{"formula": "tetragonal MnReO5", "sg": "I-4, no. 82", "xc": "DFT (r2SCAN)", "heat of formation [eV per atom]": -1.8}
{"formula": "triclinic LiSr4Pt6AlF36", "sg": "P1, no. 1", "xc": "DFT (r2SCAN)", "modulus of elasticity in shear [GPa]": 14, "Young's modulus of elasticity [GPa]": 34}
{"formula": "MgZn2BeTe4", "sg": "Pc", "xc": "hybrid DFT (HSE06)", "calculated Eg^dir [eV]": 2.79, "calculated band gap in the presence of spin-orbit coupling [eV]": 2.51}
{"formula": "orthorhombic MgRuB2", "sg": "Pnma, no. 62", "xc": "DFT (r2SCAN)", "heat of formation [eV per atom]": -0.2}
{"formula": "orthorhombic CoO(OH)", "sg": "Pnma, no. 62", "xc": "r2SCAN+U", "calculated Eg^dir [eV]": 2.35}
{"formula": "gahnite (ZnAl2O4)", "xc": "r2SCAN+rVV10", "net magnetization [μB/atom]": 0.0}
{"formula": "monoclinic MgFeSi2N4", "sg": "Pc, no. 7", "xc": "DFT (r2SCAN)", "volume per atom [A^3/atom]": 11}
{"formula": "Na7Ir8O24", "sg": "R3", "xc": "DFT (r2SCAN)", "remark": "the magnetic order is undecided", "net magnetization [μB/atom]": 0.0}
{"formula": "monoclinic Li8Hf7N12", "sg": "C2/m, no. 12", "xc": "DFT (r2SCAN)", "heat of formation [eV per atom]": -1.5}
{"formula": "tetragonal CuSiO3", "sg": "P4/mbm, no. 127", "case": "(110) slab", "xc": "r2SCAN+U+rVV10", "ionization energy [eV]": 6.9}
{"formula": "CsKAl6O4N4", "sg": "C222", "xc": "r2SCAN+rVV10", "theoretical density [g/cm³]": 3.84, "cohesive energy Ec [eV per atom]": 5.53}
{"formula": "rhombohedral LiBiTeSe", "sg": "R3m, no. 160", "xc": "r2SCAN+rVV10", "modulus of elasticity in shear [GPa]": 18, "Young's modulus of elasticity [GPa]": 45}